Computed values

Task: estimate the r2SCAN+rVV10 result for a substitutional Ta impurity at the Hf site in CdI2-type hafnium disulfide.
Answer: tantalum Bader net charge at a total defect charge of +1 2.27 e and tantalum Bader net charge at a total defect charge of -1 1.98 e

Task: estimate the r²SCAN result for Ta in an interstitial position in ordered Hf₀.₅Zr₀.₅O₂ [No. 2] (atomically ordered alloy).
Answer: tantalum Bader net charge at a total defect charge of +5 2.84 e, tantalum Bader net charge at a total defect charge of +4 2.58 e, tantalum Bader net charge at a total defect charge of +2 1.97 e and tantalum Bader net charge at a total defect charge of +1 1.69 e

Q: What does r²SCAN give for Ta in an interstitial position in zincblende silicon carbide (remark: this charge state isn't settled)?
A: The tantalum Bader net charge at a total defect charge of +1 is 1.21 e.

Task: estimate the r²SCAN result for interstitial Ta in zinc-blende CdS [F-43m].
Answer: tantalum Bader net charge at a total defect charge of +5 2.10 e, tantalum Bader net charge at a total defect charge of +4 1.85 e, tantalum Bader net charge at a total defect charge of +2 1.48 e and tantalum Bader net charge at a total defect charge of +1 1.25 e

Task: estimate the r²SCAN result for a substitutional Ta impurity at the Ga site in gallium phosphide (remark: this charge state isn't settled).
Answer: tantalum Bader net charge at a total defect charge of -1 1.31 e

Q: What does r²SCAN give for a substitutional Ta impurity at the Al site in sapphire (alumina)?
A: The tantalum Bader net charge at a total defect charge of +2 is 3.05 e, the tantalum Bader net charge at a total defect charge of +1 is 2.59 e, the tantalum Bader net charge at a total defect charge of 0 is 2.07 e, the tantalum Bader net charge at a total defect charge of -1 is 1.50 e and the tantalum Bader net charge at a total defect charge of -2 is 0.90 e.